DFT results

Q: What does HSE06 give for an yttrium-on-rhodium substitution in hexagonal Rh₃W (P6₃/mmc) (1 out of 18)?
A: The electronic DOS in a window of about ±0.4 eV centered on the Fermi energy is 0.502 states/eV per atom.

Task: estimate the HSE06 result for cubic AgCl₆PdTl₂ (Fm3̄m).
Answer: electronic DOS in a window of about ±0.4 eV centered on the Fermi energy 0.234 states/eV per atom

Task: estimate the SG4 result for tetragonal CaGe₄Rh₄Y (P4/mmm).
Answer: electronic DOS in a window of about ±0.4 eV centered on the Fermi energy 0.438 states/eV per atom

Q: What does r²SCAN+rVV10 give for a ruthenium-on-iridium substitution in rhombohedral Ir₃La₂Mn (R3̄m) (1 out of 12)?
A: The electronic DOS in a window of about ±0.4 eV centered on the Fermi energy is 0.660 states/eV per atom, the spin polarisation near the Fermi level is -6.71 %, the net magnetic moment of the simulation cell (spin only) is 14.09 Bohr magnetons and the largest single-site spin moment (m_max) is 3.710 Bohr magnetons.

Q: What does PBEsol give for a neutral gold vacancy (next to 8 Au, 2 Hf and 4 Zr) in tetragonal Au₂HfZr (P4mm) (calculated in a cell of 32 atoms)?
A: The electronic DOS in a window of about ±0.4 eV centered on the Fermi energy is 0.541 states/eV per atom.

Q: What does vdW-DF give for Ni substituting for Pt (next to 6 Pt and 6 Rh) in Rh2Pt7 (P-31m) (1 in 21) (remark: doubtful)?
A: The electronic DOS in a window of about ±0.4 eV centered on the Fermi energy is 1.604 states/eV per atom and the net magnetic moment of the simulation cell (spin only) is 3.549 Bohr magnetons.

Q: What does PBEsol give for neutral zinc on the indium site in monoclinic In₂Mg₅Zn (C2/m) (calculated in a cell of 32 atoms)?
A: The electronic DOS in a window of about ±0.4 eV centered on the Fermi energy is 0.384 states/eV per atom.

Task: estimate the PBEsol result for a gold-on-rhodium substitution in tetragonal Al₂Fe₂PtRhTi₂ (P4̄m2) (1 out of 4).
Answer: electronic DOS in a window of about ±0.4 eV centered on the Fermi energy 0.535 states/eV per atom, spin polarisation near the Fermi level 44.15 %, net magnetic moment of the simulation cell (spin only) 5.891 Bohr magnetons and largest single-site spin moment (m_max) 1.015 Bohr magnetons

Q: What does HSE06+D3(BJ) give for monoclinic NbS₃SeW (Pm)?
A: The electronic DOS in a window of about ±0.4 eV centered on the Fermi energy is 0.299 states/eV per atom.

Q: What does r²SCAN give for Zr2Ir3PtSi4 (C222)?
A: The electronic DOS in a window of about ±0.4 eV centered on the Fermi energy is 0.357 states/eV per atom.

Q: What does PBEsol give for a bromine-on-tellurium substitution (5-fold site) in monoclinic Sc₄SeTe₄ (C2/m) (1 out of 12)?
A: The electronic DOS in a window of about ±0.4 eV centered on the Fermi energy is 0.455 states/eV per atom.

Q: What does vdW-DF2 give for monoclinic Se₆TiVZr (Cm)?
A: The electronic DOS in a window of about ±0.4 eV centered on the Fermi energy is 0.503 states/eV per atom, the spin polarisation near the Fermi level is 60.91 %, the largest single-site spin moment (m_max) is 1.258 Bohr magnetons and the mixing enthalpy with respect to C2/m Ti₂VSe₆ and C2/m Zr₂VSe₆ is 6.455 meV/atom.